Crystal; Case; Theory; Remark; Site-averaged oxygen K-edge X-ray absorption centroid shift (29 sites, each referenced to the same atom without the defect) [eV]; O K-edge absorption centroid shift relative to the same atom without the defect, minimum over 29 sites [eV]; Change in centroid energy of an atom's O K-edge absorption on introducing the defect, highest of 29 sites [eV]; O K-edge XAS centroid shift std. dev. (1σ, 29 sites) [eV]; O K-edge NEXAFS centroid shift from the defect-free reference at the same atom, averaged over 17 sites with 3 In nearest neighbors [eV]; O K-edge NEXAFS centroid shift from the defect-free reference at the same atom, averaged over 11 sites with 4 In nearest neighbors [eV]
amorphous-phase In2O3; O atom (of those within 4 Å) whose 1s level changes most at an O vacancy (charge +2); r2SCAN with a full core hole; "such values missed their lab check; a learned potential made the glass; some sites aren't minima in HSE06; some sites include a lasting rearrangement of the glass"; -0.05; -0.52; 0.34; 0.23; -0.02; -0.08